Task: estimate the r2SCANh result for P replacing N (PN) in AgBC<sub>4</sub>N<sub>4</sub> in P-43m, #215 (on 1 of 16 sublattice sites).
Answer: calculated largest gap near E<sub>F</sub> 4.719 eV and calculated electronic gap between occupied and empty levels 4.719 eV

Q: What does LDA give for Zr<sub>5</sub>N<sub>5</sub>O<sub>2</sub> in C2/m, #12?
A: The DOS within ~0.4 eV of E<sub>F</sub> is 0.129 states/eV per atom.

Q: What does r²SCAN give for YTi<sub>6</sub>Sn<sub>4</sub> in R-3m, #166?
A: The atomic volume is 19.9 Å3/atom.

Q: What does r2SCAN+rVV10 give for the (110) surface of MgRuCoSi in F-43m, #216 (12.3 Å thick layer) (remark: doubtful: it includes the strain energy of another functional's geometry)?
A: The surface formation energy is 2.17 J/m².

Q: What does LDA give for Sc2BiS in R-3m?
A: The DOS within ~0.4 eV of E<sub>F</sub> is 0.538 states/eV per atom.

Task: estimate the rev-vdW-DF2 result for Ba replacing K (BaK) in KGeTe<sub>3</sub> in P-1, #2 (on 1 of 6 sublattice sites) (remark: doubtful: it includes the strain energy of another functional's geometry).
Answer: ΔE<sub>sub</sub> -1.12 eV

Task: estimate the SevenNet-0 (machine-learned potential) result for a neutral Ga-on-In antisite (GaIn) (site 1 of 5) in In<sub>5</sub>Ga<sub>2</sub>PSb<sub>6</sub> in Cm, #8 (42-atom cell, chemical potentials of the pure elements).
Answer: defect formation enthalpy ΔH<sub>f</sub> -0.11 eV

Task: estimate the r²SCAN result for Ti<sub>4</sub>MoAl<sub>3</sub> in P4/mmm, #123.
Answer: DOS within ~0.4 eV of E<sub>F</sub> 0.772 states/eV per atom

Q: What does r²SCAN give for SnPtGe in F-43m, #216?
A: The unit-cell parameter a is 6.268 Å, the calculated density is 10.43 g/cm3, the average distance from each atom to its closest neighbor is 2.714 Å and the shortest interatomic contact is 2.714 Å.

Q: What does r²SCAN give for Ge replacing Al (GeAl) (site 4 of 4) in Al<sub>4</sub>N<sub>2</sub>PAs in R3m, #160 (on 1 of 16 sublattice sites)?
A: The unit-cell parameter a is 3.520 Å, the unit-cell edge length c is 35.15 Å, the average distance from the dopant site to its 3 nearest neighbors is 2.311 Å and the volume change per atom is 1.726 %.

Task: estimate the HSE06 result for ordered Mg<sub>0.4</sub>Cd<sub>0.6</sub>S<sub>0.6</sub>Se<sub>0.4</sub> in R3m, #160.
Answer: unit-cell parameter a 4.171 Å, unit-cell edge length c 51.26 Å, calculated density 4.129 g/cm3, average distance from each atom to its closest neighbor 2.538 Å and shortest interatomic contact 2.453 Å

Task: estimate the HSE06 result for NiCu<sub>4</sub> in I4/mmm, #139 (remark: doubtful: it includes the strain energy of another functional's geometry).
Answer: heat of formation 0.07 eV atom⁻¹

Task: estimate the HISS result for the (110) surface of V<sub>3</sub>W in Fm-3m, #225 (4.3 Å thick layer).
Answer: calculated energy band gap 0.00 eV

Task: estimate the PBEsol result for the (11-20) surface of Ru<sub>3</sub>Co<sub>2</sub>Ni in P3m1, #156 (6.6 Å thick layer).
Answer: net spin moment 0.68 μB per atom

Task: estimate the r²SCAN result for N replacing O (NO) (site 1 of 2) in NaBaBO<sub>3</sub> in C2/m, #12 (on 1 of 24 sublattice sites).
Answer: total spin magnetic moment of the cell 1 μB and largest local magnetic moment (spin contribution) 0.485 μB

Task: estimate the r2SCAN-L result for Y replacing Sc (YSc) in ScS in P6<sub>3</sub>/mmc, #194 (on 1 of 18 sublattice sites) (remark: doubtful: it includes the strain energy of another functional's geometry).
Answer: ΔE<sub>sub</sub> 0.06 eV

Q: What does HSE06 give for Cd substituting for Ga in TiMo2GaC2 in P63/mmc (1 in 8)?
A: The DOS within ~0.4 eV of E<sub>F</sub> is 0.324 states/eV per atom.

Task: estimate the vdW-DF3-opt2 result for a thin film exposing the (100) face of HfZrMo (~8 Å thick, outermost Zr replaced by Nb).
Answer: work function 3.87 eV

Q: What does LDA give for Hf<sub>5</sub>GaSb<sub>3</sub> in P6<sub>3</sub>/mcm, #193?
A: The DOS within ~0.4 eV of E<sub>F</sub> is 0.426 states/eV per atom.

Task: estimate the HSE06 result for a neutral As-on-Sb antisite (AsSb) in B<sub>4</sub>PAs<sub>2</sub>Sb in Pmm2, #25 (32-atom cell, chemical potentials of the pure elements) (remark: doubtful: it includes the strain energy of another functional's geometry).
Answer: defect formation enthalpy ΔH<sub>f</sub> -1.14 eV

Task: estimate the HISS result for a neutral Mo-on-Nb antisite (MoNb) in Nb<sub>3</sub>Mo<sub>5</sub> in Im-3m, #229 (supercell of 32 atoms).
Answer: DOS within ~0.4 eV of E<sub>F</sub> 0.469 states/eV per atom

Task: estimate the r2SCAN+rVV10 result for Li replacing Mo (LiMo) in MoP<sub>2</sub> in Cmc2<sub>1</sub>, #36 (on 1 of 12 sublattice sites).
Answer: DOS within ~0.4 eV of E<sub>F</sub> 0.194 states/eV per atom

Task: estimate the PBEsol result for a neutral vacancy on the Ti sublattice (VTi) in Ti<sub>3</sub>Ta<sub>2</sub>Ge<sub>3</sub> in P6<sub>3</sub>/mcm, #193 (supercell of 32 atoms).
Answer: DOS within ~0.4 eV of E<sub>F</sub> 0.624 states/eV per atom

Q: What does LDA give for Se substituting for W in Ba3W2O9 in R-3c (1 in 4) (remark: doubtful: it includes the strain energy of another functional's geometry)?
A: The ΔE<sub>sub</sub> is 6.23 eV.

Q: What does PBEsol+DMFT give for a two-dimensional (2D) nanosheet of Hf<sub>2</sub>VSnSe<sub>8</sub> in P2/m, #10 (2 layers thick) (remark: not the ground state)?
A: The largest local d moment surviving at long times in the paramagnet is 1.072 μB, the largest instantaneous d-shell magnetic moment is 1.968 μB and the ratio of the quasiparticle effective mass to the band mass is 2.124.

Q: What does HSE06 give for a neutral Ni-on-Fe antisite (NiFe) in FePt<sub>3</sub>Ni<sub>2</sub> in Cmmm, #65 (supercell of 36 atoms) (remark: doubtful: the cells may be in different spin or electronic states, so their differences needn't come from the stated change)?
A: The DOS within ~0.4 eV of E<sub>F</sub> is 0.281 states/eV per atom, the electron spin polarization in an energy window around E<sub>F</sub> is -26.24 %, the total spin magnetic moment of the cell is 39.97 μB and the largest local magnetic moment (spin contribution) is 3.688 μB.

Q: What does HSEsol give for the (101) surface of Nb5Se4 in I4/m (12.9 Å film)?
A: The work function is 3.82 eV.

Task: estimate the HISS result for the (001) surface of PtAg<sub>8</sub> in I4/mmm, #139 (6.0 Å thick layer).
Answer: calculated energy band gap 0.00 eV

Task: estimate the rev-vdW-DF2 result for In substituting for Sn in Zn2SnGeAs4 in I-4 (1 in 5).
Answer: calculated electronic gap between occupied and empty levels 0.000 eV

Task: estimate the LDA result for ZrNb<sub>4</sub>VIr<sub>2</sub> in P-4m2, #115.
Answer: DOS within ~0.4 eV of E<sub>F</sub> 0.816 states/eV per atom

Task: estimate the HSE06+D3 result for TaTe<sub>4</sub>I in P-1, #2.
Answer: calculated minimum direct band gap 0.840 eV

Task: estimate the PBEsol result for AgAuCu<sub>4</sub>Ga<sub>2</sub>Te<sub>8</sub> in Imm2, #44.
Answer: atomic volume 26.7 Å3/atom